| Compound | Symmetry | System | Functional | Result |
|---|---|---|---|---|
| Sn2GeSeTe2 (11-20) | P3m1, no. 156 | 4.3 Å thick layer | DFT-PBEsol | mean nearest-neighbour distance 2.748 Å; slab thickness between the outermost nuclei 2.188 Å; minimum atomic pair distance r_min 2.536 Å |
| FeNi3I4Br4 | - | sheet | DFT-PBEsol | mean nearest-neighbour distance 2.589 Å; geometric thickness (center to center of the outermost atoms) 2.929 Å; cell parameter a 7.555 Å; mean Ni–neighbor distance (6 nearest neighbors) 2.611 Å; mean Fe–neighbor distance (6 nearest neighbors) 2.659 Å |
| 3R-WS2 | R3m | sheet, 3 layers | PBE+D3(BJ) | mean nearest-neighbour distance 2.408 Å; geometric thickness (center to center of the outermost atoms) 15.28 Å; avg. interlayer spacing 6.063 Å |
| Cs2SiF6 | Fm-3m | (110) surface, 9.4 Å film | DFT-PBEsol | mean nearest-neighbour distance 2.016 Å; slab thickness between the outermost nuclei 8.509 Å; minimum atomic pair distance r_min 1.698 Å |
| CoPt | Pmma | (001) surface, 13.7 Å film | DFT-PBEsol | mean nearest-neighbour distance 2.569 Å; slab thickness between the outermost nuclei 11.88 Å; minimum atomic pair distance r_min 2.524 Å |
| Pb2SnSe2Te (100) | Imm2, no. 44 | 8.7 Å thick layer | DFT-PBEsol | mean nearest-neighbour distance 2.840 Å; slab thickness between the outermost nuclei 6.789 Å; minimum atomic pair distance r_min 2.751 Å |
| Sb4Se3Te3 | Pm | sheet, 3 layers | PBE+D3(BJ) | mean nearest-neighbour distance 2.879 Å; geometric thickness (center to center of the outermost atoms) 26.78 Å; avg. interlayer spacing 9.728 Å |
| In2BAs3 (11-20) | P3m1, no. 156 | 4.0 Å thick layer | DFT-PBEsol | mean nearest-neighbour distance 2.297 Å; slab thickness between the outermost nuclei 2.951 Å; minimum atomic pair distance r_min 1.997 Å |
| InB3P2Sb2 (11-20) | R3m, no. 160 | 7.4 Å thick layer | DFT-r2SCAN | mean nearest-neighbour distance 2.111 Å; slab thickness between the outermost nuclei 6.597 Å; minimum atomic pair distance r_min 1.875 Å |
| InAlPAs (11-20) | R3m, no. 160 | 4.1 Å thick layer | DFT (LDA) | mean nearest-neighbour distance 2.371 Å; slab thickness between the outermost nuclei 2.531 Å; minimum atomic pair distance r_min 2.317 Å |
| LiGaSSe | Pmn21 | (100) surface, 5.8 Å film | DFT-PBEsol | mean nearest-neighbour distance 2.329 Å; slab thickness between the outermost nuclei 4.561 Å; minimum atomic pair distance r_min 2.247 Å |
| wurtzite AlN | P63mc | (11-20) surface, 9.4 Å film | DFT-PBE | mean nearest-neighbour distance 1.852 Å; slab thickness between the outermost nuclei 7.804 Å; minimum atomic pair distance r_min 1.796 Å |
| TaHfSe4 | P2/m | sheet, 1 layer | PBE+D3(BJ) | mean nearest-neighbour distance 2.618 Å; geometric thickness (center to center of the outermost atoms) 3.276 Å; cell parameter a 3.576 Å; unit cell dimension b 6.218 Å |
| ordered Cd0.5Hg0.5Se (11-20) | P3m1, no. 156 | 4.4 Å thick layer | DFT-PBE | mean nearest-neighbour distance 2.600 Å; slab thickness between the outermost nuclei 2.630 Å; minimum atomic pair distance r_min 2.599 Å |
| Al2Ni (11-20) | P-3m1, no. 164 | 5.6 Å thick layer | DFT-PBEsol | mean nearest-neighbour distance 2.361 Å; slab thickness between the outermost nuclei 4.343 Å; minimum atomic pair distance r_min 2.316 Å |
| PbMgSeTe (11-20) | R3m, no. 160 | 6.4 Å thick layer | DFT-PBE | mean nearest-neighbour distance 2.752 Å; slab thickness between the outermost nuclei 4.508 Å; minimum atomic pair distance r_min 2.507 Å |
| ordered Ta0.25Nb0.75 (110) | Fm-3m, no. 225 | 9.4 Å thick layer | DFT-PBE | mean nearest-neighbour distance 2.774 Å; slab thickness between the outermost nuclei 6.846 Å; minimum atomic pair distance r_min 2.763 Å |
| TiWAl6 | C2/m | (010) surface, 9.5 Å film | DFT-PBE | mean nearest-neighbour distance 2.667 Å; slab thickness between the outermost nuclei 7.753 Å; minimum atomic pair distance r_min 2.561 Å |
| LaZn2 (110) | Imma, no. 74 | 5.9 Å thick layer | DFT-PBEsol | mean nearest-neighbour distance 2.713 Å; slab thickness between the outermost nuclei 5.001 Å; minimum atomic pair distance r_min 2.560 Å |
| pyrite PdSe2 (010) | - | 6.4 Å thick layer | DFT-PBEsol | mean nearest-neighbour distance 2.463 Å; slab thickness between the outermost nuclei 4.631 Å; minimum atomic pair distance r_min 2.438 Å |
| ordered PbSe0.5Te0.5 (001) | P-1, no. 2 | 14.5 Å thick layer | DFT-r2SCAN | mean nearest-neighbour distance 2.994 Å; slab thickness between the outermost nuclei 13.74 Å; minimum atomic pair distance r_min 2.868 Å |
| AuGa (100) | Pnma, no. 62 | 12.4 Å thick layer | DFT-PBE | mean nearest-neighbour distance 2.649 Å; slab thickness between the outermost nuclei 11.43 Å; minimum atomic pair distance r_min 2.630 Å |
| ordered Si1.5Ge0.5C (100) | I-4m2, no. 119 | 6.6 Å thick layer | DFT-PBE | mean nearest-neighbour distance 1.945 Å; slab thickness between the outermost nuclei 5.722 Å; minimum atomic pair distance r_min 1.826 Å |
| ordered PtS0.5Te0.5 (010) | P21/m, no. 11 | 5.7 Å thick layer | DFT-PBEsol | mean nearest-neighbour distance 2.373 Å; slab thickness between the outermost nuclei 4.440 Å; minimum atomic pair distance r_min 2.251 Å |